DFT results

We ran PBEsol on a sheet of NbSnSe4 (remark: doubtful) and found that its WF is 5.36 eV.